Simulation summary

* O vacancy with 2 added H atoms near the amorphous Al2O3/amorphous InGaZnO4 interface, 0.2 Å into the amorphous InGaZnO4 from interface 1: HSE06 (remark: one site in one model; the glass itself may hold the carrier; the passivant doesn't stay bonded at the defect; an unsure charge correction; its depth differs with its charge; this method missed its lab check) transition level above valence band of amorphous InGaZnO4 (+4/+2) 2.45 eV
* Mg on Ga's site near the interface of amorphous SiO2 on amorphous InGaZnO4 (model 2), 3.9 Å into the amorphous InGaZnO4 from interface 1: HSE06 (remark: one site in one model; a metastable level; this method missed its lab check) transition level above valence band of amorphous InGaZnO4 (+1/0) 1.71 eV, transition level above valence band of amorphous InGaZnO4 (0/-1) 1.06 eV